Calculated properties

m-HfO2, Sn–H complex (Sn(Hf)–H(i)), net spin 1 μB at charge 0 and 0 μB at charge -1, in a metastable form at charge -1; DD-r²SCAN + one-dimensional multiphonon theory with HSE06 coupling (remark: one charge is never the lowest (negative U); such values missed their lab check badly, and real capture can be far faster); direct multiphonon capture cross-section at 300 K (electron capture at charge 0) 4.9e-16 cm²
GaAs, substitutional Cl on the As site (Cl(As)), net spin 0 μB at charge +2 and 1 μB at charge +1; DD-r²SCAN + one-dimensional multiphonon theory with HSE06 coupling (remark: one charge is never the lowest (negative U); from an extrapolated curve; such values missed their lab check badly, and real capture can be far faster); direct multiphonon capture cross-section at 300 K (hole capture at charge +1) 3e-19 cm²
AlN, Zn–vacancy complex (Zn(Al)–V(N)), net spin 1 μB at charge +1 and 0 μB at charge 0; HSE06 + one-dimensional multiphonon theory (remark: depends on where the coupling is taken; such values missed their lab check badly, and real capture can be far faster); direct multiphonon capture cross-section at 300 K (hole capture at charge 0) 3.6e-16 cm²; direct multiphonon capture cross-section at 150 K (hole capture at charge 0) 3.9e-16 cm²; direct multiphonon capture cross-section at 450 K (hole capture at charge 0) 3.7e-16 cm²; direct multiphonon capture coefficient at 300 K (hole capture at charge 0) 3.3e-09 cm³/s; activation energy of the capture cross-section near 300 K (hole capture at charge 0) 0.00 eV